First-principles data

Pt3Zn7 (space group Im-3m) was studied in r²SCAN, where its electronic density of states near the Fermi level (within about 0.4 eV) equals 0.346 states/eV per atom. VCo2NiSi2 (space group Pmc21) (+0.8% biaxial strain in the (001) plane) was studied in GGA-PBE, where its electronic density of states near the Fermi level (within about 0.4 eV) equals 0.918 states/eV per atom, its spin polarization around the Fermi energy equals 15.60 %, its maximum atom-resolved spin moment equals 0.922 μ_B, its strain-induced change in total energy equals 1.347 meV/atom and its average in-plane stress (tensile positive) equals 2.260 GPa. Sn3Si4C3Ge4 (space group R3m) (at 6 GPa) was studied in r²SCAN, where its electronic density of states near the Fermi level (within about 0.4 eV) equals 0.274 states/eV per atom. Cd6SeTe5 (space group P-3m1) was studied in GGA-PBE (remark: doubtful), where its electronic density of states near the Fermi level (within about 0.4 eV) equals 0.296 states/eV per atom. Within GFN1-xTB (tight binding), TiW2NbS8 (space group P3m1) ((0001) biaxial strain, ε = +2%) is found to have an electronic density of states near the Fermi level (within about 0.4 eV) of 0.500 states/eV per atom, a strain-induced change in total energy of 8.286 meV/atom and an average in-plane stress (tensile positive) of 3.645 GPa. Within GGA-PBEsol, Ru2PtAg (space group P3m1) (+3% equibiaxial strain in (0001), other strain components zero) is found to have an electronic density of states near the Fermi level (within about 0.4 eV) of 0.750 states/eV per atom and an average in-plane stress (tensile positive) of 15.49 GPa. Within GGA-PBE, CdMn5Se6 (space group C2/m) (remark: not the ground state) is found to have an electronic density of states near the Fermi level (within about 0.4 eV) of 0.528 states/eV per atom, a spin polarization around the Fermi energy of 3.86 % and a maximum atom-resolved spin moment of 4.065 μ_B. WMo3Te8 (space group Pm) was studied in r²SCAN, where its electronic density of states near the Fermi level (within about 0.4 eV) equals 0.310 states/eV per atom. Within GGA-PBE, Ti2TaAlC2 (space group P6_3/mmc) is found to have an electronic density of states near the Fermi level (within about 0.4 eV) of 0.346 states/eV per atom. TiMo2SnS8 (space group C2/m) (-0.8% biaxial strain in the (001) plane) was studied in GGA-PBE, where its electronic density of states near the Fermi level (within about 0.4 eV) equals 0.487 states/eV per atom, its strain-induced change in total energy equals 1.014 meV/atom and its average in-plane stress (tensile positive) equals -0.819 GPa. BaSr2Ru3O9 (space group P4/mmm) was studied in GGA-PBE (remark: doubtful), where its electronic density of states near the Fermi level (within about 0.4 eV) equals 0.519 states/eV per atom and its maximum atom-resolved spin moment equals 1.392 μ_B. MnS2 (manganese disulphide) (space group Pa-3) was studied in RPBE, where its electronic density of states near the Fermi level (within about 0.4 eV) equals 0.384 states/eV per atom, its spin polarization around the Fermi energy equals -92.15 % and its maximum atom-resolved spin moment equals 1.267 μ_B. In the lab, MnS2 (pyrite, Pa-3) shows an ordered moment of 5 μB (for Mn).